CuMgCa (#57), (100) slab, 5.7 Å film by HSEsol (remark: doubtful: it includes the strain energy of another functional's geometry) => surface energy 0.69 J m-2
PbIn₃Pd₂ (#42) by PBEsol => volume 20.6 Å³/atom
Au₆Pd₂Hf (#12), (100) slab, 11.7 Å film by r2SCAN+SOC (remark: doubtful: it includes the strain energy of another functional's geometry) => surface energy 1.13 J m-2
Ag₂GeS₃ (#9), Hg(Ag) defect (site 1 of 2), 1 in 12 by PBEsol => cell parameter a 6.702 angstrom, cell parameter along the b axis 12.03 angstrom, lattice parameter c 6.816 angstrom, average distance from the dopant site to its 4 nearest neighbors 2.599 angstrom, ΔV/V (per-atom volumes) 1.429 %
Ga₂SrSe₂Te₂ (#66), neutral V(Ga) defect, 28-atom cell by HSE06 => computed maximum bandgap in the neighbourhood of the Fermi energy 1.547 eV, computed energy of the lowest unoccupied state relative to the highest occupied state 0.000 eV, total spin magnetic moment of the cell 1 μ_B, largest local spin magnetic moment μ_spin 0.172 μ_B
Li₄Rb₃CsSi₂O₈ (#1) by SevenNet-0+D3(BJ) (machine-learned potential) => volume 14.6 Å³/atom
Sn₂Au₂LaBa (#164) by r2SCAN+SOC => D(E) averaged from about 0.2 eV below to about 0.2 eV above EF 0.580 states/eV per atom
ordered GaTe₀.₃₇₅Se₀.₆₂₅ (#156) by r2SCAN+D3(BJ) => heat of formation -0.55 eV per atom
HgCaSrAs₂ (#36), (110) slab, 12.7 Å film by WC (remark: doubtful: it includes the strain energy of another functional's geometry) => surface energy 0.88 J m-2
In₄LaBa₃ (#123) by HSEsol => D(E) averaged from about 0.4 eV below to about 0.4 eV above EF 0.580 states/eV per atom
A15 Nb₃Ge, Rh(Ge) defect, 1 in 8 by PBEsol => substitution energy 0.08 eV
Al₅Co (#164), (11-20) slab, 8.4 Å film by r2SCAN => computed band gap 0.00 eV
1T-TaS₂, Ge(Ta) defect, 1 in 9 by rVV10 => D(E) averaged from about 0.4 eV below to about 0.4 eV above EF 0.409 states/eV per atom
ordered Hf₀.₇₅Ti₀.₂₅Bi (#59) by rVV10 => D(E) averaged from about 0.4 eV below to about 0.4 eV above EF 0.878 states/eV per atom
Zn₅Cu₂Rh (#12) by mTASK => D(E) averaged from about 0.4 eV below to about 0.4 eV above EF 0.249 states/eV per atom
Al₉Cu₂Pt₄ (#2), neutral V(Al) defect (next to 6 Al and 5 Pt), 30-atom cell, from the pure elements by r2SCAN => E_form 2.38 eV